| formula | symmetry | case | theory | quadrupole coupling constant of ⁶⁷Zn [MHz] | Voronoi spin population of the atom [electrons] |
|---|---|---|---|---|---|
| diamond cubic Si | Fd-3m, No. 227 | substitutional Zn dopant, charge -1, spin 1/2, about Cs symmetry, nucleus: Zn with 4 Si at 2.35 to 2.50 Å, part of the defect, 2.5 Å from the atom with the most spin | DD-PBE0 on HSE06 geometries | 31.6 | 0.113 |